First-principles data

Calculations on Zn<sub>2</sub>CuIrBa<sub>4</sub> in P-6m2, no. 187 with r2SCAN+rVV10 yield a V<sub>zz</sub>(Cu) of 4.90 ×10²¹ V/m², a Cu-site field-gradient asymmetry parameter of 0.00, a modulus of the copper nuclear quadrupole coupling e²Qq/h of 26.1 MHz and a highest zero-field quadrupole resonance frequency of the Cu nuclei of 13.0 MHz. Calculations on GaSnBr3 in R3c with r2SCAN + spin-orbit coupling yield a spin splitting of the valence band of 0.00 meV and a CB spin splitting of 60 meV. With r2SCAN+rVV10, we obtain for W3MoSe4S4 in P3m1 a d<sub>NN</sub>(W–S) of 2.42 Å, a d<sub>NN</sub>(Mo–Se) of 2.51 Å and a d<sub>NN</sub>(W–Se) of 2.52 Å. Calculations on BiSnBa<sub>4</sub> in I4<sub>1</sub>/amd, no. 141 with r²SCAN yield a V<sub>zz</sub>(Bi) of -1.20 ×10²¹ V/m², a Bi-site field-gradient asymmetry parameter of 0.00, a modulus of the bismuth nuclear quadrupole coupling e²Qq/h of 12.2 MHz and a highest zero-field quadrupole resonance frequency of the Bi nuclei of 2.04 MHz.